Crystal; Symmetry; Case; Functional; Remark; Surface formation energy [J/m2]
Hf4TiN5; I4/m; (110) surface, 14.9 Å film; DFT-HSE06; doubtful: it includes the strain energy of another functional's geometry; 2.41
KGeVCl6 (11-20); P312, No. 149; 13.0 Å thin film; DFT (LDA); doubtful: it includes the strain energy of another functional's geometry; 0.27
Ir2ZnGa (110); P4/mmm, No. 123; 6.4 Å thin film; DFT-r2SCAN; -; 1.97
RuNi4Al5; P4/mmm; (110) surface, 8.3 Å film; DFT-PBEsol; -; 1.92
NiAuSn6 (100); C2/m, No. 12; 9.4 Å thin film; optPBE-vdW; doubtful: it includes the strain energy of another functional's geometry; 0.59
Ta3Ru2Al (110); P4/mmm, No. 123; 6.3 Å thin film; r²SCAN+SOC; doubtful: it includes the strain energy of another functional's geometry; 2.32
LaIr2Al2 (100); P4/nmm, No. 129; 8.5 Å thin film; PET-OMat-S (machine-learned potential); -; 1.40
Zr4TiIn3 (100); I4/mmm, No. 139; 8.7 Å thin film; HSE03; doubtful: it includes the strain energy of another functional's geometry; 1.49
Sc4S (10-11); R-3m, No. 166; 5.8 Å thin film; DFT-r2SCAN; doubtful: the cells may differ in a second way, such as a distortion that only some of them made, so their differences needn't come from the stated change; 0.96
Na2ThF6; P321; (10-10) surface, 10.4 Å film; DFT-r2SCAN; -; 0.32
CrZn4; I4/m; (110) surface, 8.4 Å film; HSE12s; doubtful: it includes the strain energy of another functional's geometry; 0.94
CsNaPtAs2 (100); Cmcm, No. 63; 13.6 Å thin film; r²SCAN+D3(BJ); doubtful: it includes the strain energy of another functional's geometry; 0.48
MoPtPdNi (110); P4mm, No. 99; 7.7 Å thin film; HISS+SOC; doubtful: it includes the strain energy of another functional's geometry; 2.36
Zr6C3O2 (110); C2/m, No. 12; 9.4 Å thin film; BEEF-vdW; doubtful: it includes the strain energy of another functional's geometry; 2.49
RuPt4Pd3; I4/mmm; (100) surface, 9.7 Å film; mBEEF; doubtful: it includes the strain energy of another functional's geometry; 2.00
CaIn2Ir4Sn4 (001); I-42m, No. 121; 4.8 Å thin film; optB88-vdW; doubtful: it includes the strain energy of another functional's geometry; 1.33